{"compound": "Si diffusion along the Σ11 (332)[1-10] symmetric tilt grain boundary in bcc W", "method": "r²SCAN", "remark": "this method missed its lab check", "segregation energy from the energetically most favorable site in bulk tungsten (negative if exothermic) [eV]": -1.35}
{"compound": "aqueous oxidation of the Si-H bond of Si(CH3)3-H (a cluster model of hydrogen-rich SiC or SiCO) by HO2⁻", "system": "explicit solvation by 3 extra waters, 1 molar etchant, oxidation in more than one elementary step", "method": "DLPNO-CCSD(T)/CBS//B3LYP-D4 plus ωB97M-V/SMD solvation", "remark": "this method missed its lab check", "Δ‡G at 25 °C (greatest increase from the reactants or any preceding local minimum) [kJ mol⁻¹]": 108.0, "log₁₀(k_TST/s⁻¹) per bond (25 °C, [etchant] = 1 M)": -6.1}
{"compound": "oxygen vacancy (V_O) close to the interface of ZnO(11-20) with amorphous Al2O3", "system": "5.5 Å into the ZnO from interface 1, total charge 0, reaction: the O vacancy + H2 → 2 H on its cations", "method": "RPBE", "remark": "one path at one site in one model; not checked against measurements", "ΔEIS vs. neutral site + H2(g) [eV]": 2.36, "energy of the transition state with respect to the neutral site plus free H2 [eV]": 2.93, "final-state energy relative to the isolated neutral site and gas-phase H2 [eV]": 1.63}
{"compound": "2L MoSSe (SMoSe–SeMoS, AbA BcB stacking)", "system": "vertical pressure Pz = 8 GPa, site labels in bottom-up order, uppercase anions", "method": "HSE06-D3(BJ) on r2SCAN+rVV10 geometries", "remark": "not checked against measurements", "ΔV (top vacuum − bottom vacuum) [mV]": -107.3}
{"compound": "bare Au(111) following fluorine adsorption, 6.9 × 10¹⁴ cm⁻² F added", "system": "reaction HF(g) → F(surface) + 1/2 H2(g), cell area 0.87 nm²", "method": "rev-vdW-DF2//r2SCAN+rVV10", "remark": "r2SCAN+rVV10 missed its lab check; a rebuilt layer, which a real surface needn't reach", "ΔEr averaged over coverage from 0 to this value [eV]": 1.06}
{"compound": "the aqueous oxidation of the Si-Sb bond of SiH2(OH)-SbH2 (a cluster model of antimony-doped silicon) by H2SO5", "system": "3 further explicit waters, etchant at 1 mol/L, its parts already together, one-step oxidation", "method": "B3LYP-D4/C-PCM", "remark": "this method missed its lab check; a lower path may exist", "G(top) − G(bottom) at 25 °C for the two points that set the ωB97M-V barrier [kJ mol⁻¹]": 61.8}
{"compound": "vitreous Y2Si2O7", "system": "reaction Si-O + NH3 → Si-NH2 + H-O of one molecule with one Si-O bond, for cleavage of one typical Si–O bond of length 1.64 Å, Si center bound to 4 O, departing O bound to 1 Si and 2 Y, angles at O of 121° and 128° to the bond", "method": "r2SCAN+rVV10", "remark": "this method missed its lab check on reaction energies; a learned potential made the glass; other bonds change too; the search is unsure in glasses with a metal", "G(products) − G(reactants) at 25 °C with each gas at 1 bar [eV]": 1.79, "G(products) − G(reactants) at 400 °C with each gas at 1 bar [eV]": 2.45, "G(products) − G(reactants) at 900 °C with each gas at 1 bar [eV]": 3.28}
{"compound": "the reaction AlH(CH3)2* → AlH(CH3)* + CH3* on Al/Rh-terminated RhAl(110) precovered with 3.0 PF3 per nm²", "system": "1.01 nm² cell", "method": "optB88-vdW//rev-vdW-DF2", "remark": "the same calculation in rev-vdW-DF2 missed its lab check on clean surfaces' barriers; a bond is so stretched that an adsorbate may be little more than its pieces; the layer rearranges into a higher form than its reference, and a lower one may exist", "Ea,rev (from separately adsorbed products) [eV]": 0.60}
{"compound": "Sc2Al", "space_group": "P63/mmc, no. 194", "system": "anti-site disordering, chemical long-range order 0.01 on a scale from 0 for random to 1 for ordered", "method": "r2SCAN on PBEsol geometries", "remark": "the lattice partly rebuilt itself on relaxing; a cell changed shape, which a film might not allow", "density of states at the Fermi level [states/(eV atom)]": 1.0, "per-atom energy increase over the pristine crystal [eV/atom]": 0.175}
{"compound": "4H-SiC", "space_group": "P63mc", "system": "P on C's site next to Si on C's site, 4H polytype, charge +1, Cs symmetry, local vibrational mode: the highest of 3, in a phonon gap", "method": "HSE06 at r2SCAN's lattice", "remark": "its lab check passed, but had no case like this", "vibrational frequency in the harmonic approximation [cm-1]": 687}
{"compound": "H3O⁺-assisted cleavage of the Si–N bond of SiF3-NHSi(NH2)3 (a Si3N4 model cluster) by HF in water", "system": "associative mechanism, 3 additional explicit waters, preformed etchant complex at 1 mol/L", "method": "PBE0-D3(BJ)/SMD//B3LYP-D4", "remark": "this method missed its lab check; the change with temperature is unreliable; ωB97M-V's Si-N barriers are far below those from measured etch rates", "common logarithm of the transition-state theory (TST) rate per bond per second with 1 molar pre-associated etchant at 80 °C": 7.5}
{"compound": "tetragonal (P42/nmc) Hf0.5Zr0.5O2:Eu with Eu at a cation-site fraction of 12.5% and compensating V_O at an O-site fraction of 3.12%", "system": "unstressed, disorder represented by a single Hf14Zr14Eu4O62 quasirandom cell", "method": "r2SCAN+rVV10", "remark": "the tetragonal cell is distorted, and is tetragonal only on average; nearer to cubic than to tetragonal", "mean Z* of Eu [e]": 4.08, "mean Z* of Hf [e]": 5.24, "mean Z* of Zr [e]": 5.35, "mean Z* of O [e]": -2.66}
{"compound": "CH3CH(CH3)OH* → CH3CH(CH2)OH* + H* on ethylbenzene-precovered Ru(0001) (1.3 molecules/nm²)", "system": "1.59 nm² cell, PhEt: ethylbenzene", "method": "harmonic transition-state theory on r2SCAN+rVV10//rev-vdW-DF2", "remark": "the same calculation in rev-vdW-DF2 missed its lab check on clean surfaces' barriers; may be too fast, as any rise to the separated fragments isn't counted", "log10 of the forward rate coefficient in s⁻¹ at 200 °C": 6.5, "log10 of the forward rate coefficient in s⁻¹ at 300 °C": 7.5, "log10 of the forward rate coefficient in s⁻¹ at 400 °C": 8.2}
{"compound": "reaction PtO(MeCp)* → PtO* + (MeCp)* on Pt(111)", "method": "r2SCAN+rVV10//rev-vdW-DF2", "remark": "the same calculation in rev-vdW-DF2 missed its lab check; an adsorbate's ring lies on the surface, and has nearly left its metal; may include the slab's own magnetism; the barrier may be far too high, as the path may not begin at the reactant's lowest pose", "forward activation barrier from the adsorbed reactant [eV]": 0.78}
{"compound": "bulk SnF4", "space_group": "I4/mmm", "system": "etch reaction SnF4(s) + DME(g) → SnF4(DME)(g) (DME = 1,2-dimethoxyethane)", "method": "ωB97M-V//r2SCAN+rVV10", "remark": "only r2SCAN+rVV10 has a lab check's verdict", "ΔE_overall per atom removed [eV]": 0.36}
{"compound": "TS geometry for migration of atomic oxygen into the CoSi2(110) surface terminated by both Co and Si", "system": "9.9 at./nm² of adsorbed O (8 per simulation cell), path linking the weakest-bound atom's most stable surface and subsurface (to 2.15 Å depth) sites, others as surface spectators", "method": "rev-vdW-DF2", "remark": "the saddle leads to a state with a displaced host atom", "z(O) − z(top atoms of clean surface) [angstrom]": -0.55, "nearest-neighbor O–Si distance [angstrom]": 1.79, "d(O–O) to the nearest other atom of the adlayer [angstrom]": 2.28, "Bader charge on O [e]": -1.66}